First-principles data

| Crystal | Space group | Case | Theory | Remark | Result | experiment |
|---|---|---|---|---|---|---|
| Ru2SiO6 | P21 | - | r2SCAN | - | max. atomic moment 0.94 μB; volume magnetization μ0M 0.00 T; magnitude of the spin polarization at the Fermi level 0.00 % | - |
| Ta2FeTe6 | C2/m, monoclinic | - | r2SCAN+rVV10 | - | formation energy -0.26 eV per atom | - |
| Na2MgPb | P4/nmm | (001) surface | r2SCAN | perhaps lowered by a distortion | surface energy γ 0.39 J/m2 | - |
| SiF4 | I-43m | (110) surface | r2SCAN | - | ionization potential 11.07 eV | - |
| CaAu2Al | Pnma | - | r2SCAN | - | volume 20.4 Å³/atom | - |
| iron trifluoride | P6_322, hexagonal | - | r2SCAN+U | - | density 3.98 g/cm3; energy relative to competing phases 18 meV/atom | FeF3 (D0_12, R-3c): density = 3.52 g/cm³ |
| platinum monoboride | P6_3/mmc, hexagonal | - | r2SCAN | - | bulk modulus 275 GPa | - |
| NbKSe2 | P2_1/m, monoclinic | - | r2SCAN+rVV10 | - | bulk modulus 60 GPa | - |
| CuBi | P21/c | - | optB86b-vdW | - | density 9.90 g/cm3; energy relative to competing phases 78 meV/atom; DOS at the Fermi level 0.24 per eV per atom | - |
| HgTeS3 | P21/c | - | r2SCAN | - | density 5.27 g/cm3; energy relative to competing phases 61 meV/atom; cohesion energy 2.35 eV per atom | - |
| IrTiO4 | P2_1/c, monoclinic | - | r2SCAN | - | volume 10.5 Å³/atom | - |
| PdNi4 (015) | Immm, orthorhombic | - | r2SCAN+rVV10 | - | surface energy γ 2.22 J/m2 | - |
| ScNi4Al3 | R-3m | (01-15) surface, no spin | r2SCAN | - | surface energy γ 1.76 J/m2 | - |
| Mg3O2(TeO3) | Pmn21 | - | r2SCAN+rVV10 | - | magnetic moment per atom 0.00 μB per atom | - |
| Fr6Te2S | P-62m | - | r2SCAN+rVV10 | - | shear modulus G 7 GPa; tensile modulus 18 GPa | - |
| Ir2TiO6 | C2/m, monoclinic | - | r2SCAN | - | density 9.31 g/cm3; energy relative to competing phases 179 meV/atom; cohesion energy 5.56 eV per atom; DOS at the Fermi level 0.33 per eV per atom | - |